OH adsorbed on bare wurtzite ZnO(10-10), coverage 0.75 per nm², intact
functional: r²SCAN+rVV10
remark: a self-trapped state could be lower; the gap nearly closes, so it's sensitive to the cell and method
closest bonding distance of adsorbate O to surface Zn: 1.99 Å
largest Δr(O–H) upon adsorption: -0.012 Å